Calculated properties

Ca3AlGe3 in Imm2; r2SCAN; density 3.59 g/cm³; energy above competing phases 54 meV/atom; cohesive energy 3.70 eV/atom; states at Fermi level 0.40 per eV per atom
Fe3Co7 in P4/mmm; r2SCAN+rVV10; density 8.67 g/cm³; energy above competing phases 1 meV/atom; cohesive energy 5.10 eV/atom; states at Fermi level 0.54 per eV per atom
YCu6In6 in Immm; r2SCAN; density 8.50 g/cm³; energy above competing phases -3 meV/atom; cohesive energy 3.42 eV/atom; states at Fermi level 0.22 per eV per atom
monoclinic Sc₅O₅N in #8; r2SCAN; density 4.10 g/cm³; energy above competing phases 103 meV/atom; cohesive energy 6.80 eV/atom; states at Fermi level 0.32 per eV per atom
tetragonal CuIn₂PS₂ in #119; r2SCAN+rVV10; density 4.79 g/cm³; energy above competing phases 16 meV/atom; cohesive energy 3.71 eV/atom
monoclinic Ti₅VC₃ in #12; r2SCAN; density 4.72 g/cm³; energy above competing phases 58 meV/atom; cohesive energy 6.36 eV/atom; states at Fermi level 0.57 per eV per atom
tetragonal RbNaO in #129; r2SCAN; density 3.82 g/cm³; energy above competing phases -6 meV/atom
tetragonal K₃VO₄ in #121; r2SCAN; density 2.40 g/cm³; energy above competing phases 71 meV/atom; cohesive energy 4.62 eV/atom
rhombohedral Zr₅Al₂C₃ in #166; r2SCAN; density 5.48 g/cm³; energy above competing phases 32 meV/atom; cohesive energy 6.65 eV/atom; states at Fermi level 0.26 per eV per atom
Na2CdTeS in P3m1; r2SCAN; density 4.01 g/cm³; energy above competing phases 2 meV/atom; cohesive energy 2.70 eV/atom
monoclinic Y₃HfN₄ in #12; r2SCAN; density 7.60 g/cm³; energy above competing phases 2 meV/atom; cohesive energy 6.71 eV/atom; states at Fermi level 0.15 per eV per atom
tetragonal Hf₃Te₂ in #139; optB86b-vdW; density 10.73 g/cm³; energy above competing phases -14 meV/atom; states at Fermi level 0.47 per eV per atom